compound  space group  case  theory  remark  result
Ca<sub>2</sub>MgNi<sub>2</sub>(100) surface  No. 71  12.4 Å film  r2SCAN+rVV10  -  average DOS within approximately ±0.2 eV of the Fermi level 0.484 states/eV per atom
rock-salt ZrN  Fm-3m  O substituting for N, 1 in 16  DFT-r2SCAN  -  substitution energy E<sub>sub</sub> -1.46 eV
Zr<sub>2</sub>HfSiO<sub>8</sub>  No. 82  -  N12  -  E<sub>f</sub> -3.29 eV/atom
SnC  No. 156  neutral tin self-interstitial (Sn<sub>i</sub>), 30-atom cell, C-rich  DFT-r2SCAN  -  energy of formation 6.78 eV
V<sub>2</sub>Cr<sub>2</sub>GaSe<sub>8</sub>  No. 44  neutral selenium vacancy (Vac<sub>Se</sub>) (next to 2 Cr and 1 V), 26-atom cell  DFT-r2SCAN  -  average outward breathing displacement of the defect's nearest neighbours 0.163 Å; largest displacement of a host atom 0.224 Å
In<sub>2</sub>Ga<sub>3</sub>P<sub>5</sub>(100) surface  No. 119  7.9 Å film  optB88-vdW  -  CBM depth below vacuum 4.22 eV
Hg<sub>6</sub>ZnSe<sub>3</sub>Te<sub>4</sub>  No. 8  neutral selenium self-interstitial (Se<sub>i</sub>), 42-atom cell  DFT-HSE06  -  computed energy gap between occupied and unoccupied states 0.186 eV
CuZnAs(110) surface  No. 216  4.1 Å film  r2SCAN+rVV10  -  ionisation energy 3.86 eV
Nb<sub>8</sub>Au(100) surface  No. 139  4.8 Å film  SOGGA  -  average DOS within approximately ±0.2 eV of the Fermi level 0.940 states/eV per atom
Fe<sub>3</sub>CoP<sub>4</sub>  No. 6  platinum substitutional on cobalt (PtCo), 1 in 4  PBEsol+DMFT  -  largest lasting magnetic moment of any d shell in the paramagnetic regime 0.270 Bohr magnetons; largest unscreened (instantaneous) d-shell local moment 1.635 Bohr magnetons
Ca<sub>2</sub>RuIr<sub>3</sub>Si<sub>4</sub>  No. 115  palladium substitutional on ruthenium (PdRu), 1 in 4  DFT-PBEsol  -  average DOS within approximately ±0.4 eV of the Fermi level 0.459 states/eV per atom
In<sub>3</sub>Al<sub>2</sub>N<sub>2</sub>P<sub>3</sub>(100) surface  No. 44  3.8 Å film  HSE12s  -  computed E<sub>g</sub> (direct) 1.674 eV
La<sub>2</sub>PdAs  No. 63  -  DFT-HSE06  -  computed energy gap 0.00 eV
Pt<sub>9</sub>InSn<sub>2</sub>  No. 123  neutral tin vacancy (VSn), 24-atom cell  r2SCAN+D3(BJ)-ATM  -  average DOS within approximately ±0.4 eV of the Fermi level 0.634 states/eV per atom
Cr3Si-type Mo<sub>3</sub>Sn  -  -  optB86b-vdW  -  average DOS within approximately ±0.4 eV of the Fermi level 0.592 states/eV per atom
Ca<sub>2</sub>Cu<sub>2</sub>PAs(11-20) surface  No. 187  4.1 Å film  N12-SX  -  computed energy gap 1.63 eV
Sc<sub>3</sub>RhCo<sub>2</sub>Ge<sub>3</sub>(010) surface  No. 38  5.5 Å film  DFT-PBEsol  -  surface energy γ 2.22 J/m2
Cd2HgS2Se  Cmc21  -  DFT-PBEsol  -  directionally averaged hole effective mass (harmonic mean) 0.142 m0; shear modulus (VRH average) 16.05 GPa; Hill-averaged Young's modulus 44.04 GPa; Poisson's ratio (Hill) 0.372; longitudinal acoustic velocity (polycrystalline average) 3.612 km s⁻¹
Hf<sub>4</sub>SnSe<sub>10</sub>  No. 12  neutral selenium vacancy (VSe) (site 3 of 5), 30-atom cell, from the pure elements  rVV10  -  energy of formation 2.31 eV
Sr<sub>4</sub>RhAg(010) surface  No. 15  14.4 Å film  r2SCAN+D3(BJ)-ATM  -  average DOS within approximately ±0.2 eV of the Fermi level 0.642 states/eV per atom
In<sub>5</sub>GaAl<sub>2</sub>As<sub>8</sub>  No. 38  -  DFT (LDA)  doubtful: it includes the strain energy of another functional's geometry  mixing enthalpy with respect to I-42m In<sub>3</sub>AlAs<sub>4</sub> and I-42m Ga<sub>3</sub>AlAs<sub>4</sub> 9.886 meV per atom
Na5InS4  P21/m  neutral S vacancy (site 2 of 3), 40-atom cell, from the pure elements  DFT-HSE06  doubtful: it includes the strain energy of another functional's geometry  energy of formation 2.78 eV
Cd<sub>2</sub>SSe(110) surface  No. 122  6.3 Å film  DFT-HSE06  -  average nearest-neighbor distance 2.515 Å; slab thickness between the outermost nuclei 4.704 Å; shortest interatomic contact 2.463 Å
YHOSe(100) surface  No. 11  15.4 Å film  DFT-HSE06  -  ionisation energy 5.71 eV